{"compound": "Ba2SrNAs", "space_group": "P4/mmm", "method": "PBEsol", "min. optical phonon freq. at Γ (imag. as negative) [cm-1]": -99.58}
{"compound": "rhombohedral ordered InAs0.75Sb0.25", "space_group": "R3m, No. 160", "system": "(0001) in-plane biaxial strain of -1.5%, no out-of-plane cell relaxation", "method": "r2SCAN", "min. optical phonon freq. at Γ (imag. as negative) [cm-1]": 30.18}